- clean Si(001)-2x1, rebonded SB-stepped, reaction C2H2(g) → C2H2* (addition to dangling bonds; one C atom bonds to each site) at two neighbouring rebonded atoms at a step's foot (bare Si and bare Si), 4.73 nm² surface cell: r2SCAN+rVV10 (remark: a structure isn't fully relaxed; the saddle may be that of another motion; the steps were kept buckled, though a level form with spins is lower in some methods; the surface has already gained unpaired spins) zero-point correction to the activation barrier (from the adsorbed state) -0.12 eV
- α-cristobalite SiO2(101) with 4.9 single silanols per nm², reaction O-Ga(NMe2)2* + NH3 → O-Ga(NH2)(NMe2)* + HNMe2 (co-reactant's ligand exchange; following O-H* + Ga(NMe2)3 → O-Ga(NMe2)2* + HNMe2; the grafted Ga is bonded to one O and one OH of the surface), 1.63 nm² cell: r2SCAN+rVV10 (remark: the saddle covers only a later part of the step) zero-point correction to the activation barrier (from the adsorbed state) -0.03 eV, zero-point correction to the transition-state energy (relative to the separated reactants) 0.10 eV